DFT results

Calculations on monoclinic RhCu₂Ag intermetallic in P2/m with DFT-PBEsol yield a volume per atom of 13 Å3/atom. With DFT-PBE, we obtain for Mg2Cd in Cmcm a volume per atom of 22 Å3/atom.